Simulation summary

compound; space group; functional; result
trigonal FeGa₂S₄; -; r2SCAN+rVV10; "mean Bader basin volume (Fe) 10.6 Å³; mean Bader basin volume (Ga) 12.6 Å³; mean Bader basin volume (S) 26.0 Å³"
NbPt₃Al₂; P4/mmm; DFT (r2SCAN); "mean Bader basin volume (Nb) 13.8 Å³; mean Bader basin volume (Pt) 21.9 Å³; mean Bader basin volume (Al) 5.0 Å³"
Ac3I2O10; I4/mmm; DFT (r2SCAN); "mean Bader basin volume (Ac) 20.9 Å³; mean Bader basin volume (I) 12.6 Å³; mean Bader basin volume (O) 14.1 Å³"
NiMn2Fe3(PO4)6; P1; r2SCAN+U; "mean Bader basin volume (Ni) 8.0 Å³; mean Bader basin volume (Mn) 9.2 Å³; mean Bader basin volume (Fe) 7.6 Å³; mean Bader basin volume (P) 2.8 Å³; mean Bader basin volume (O) 14.9 Å³"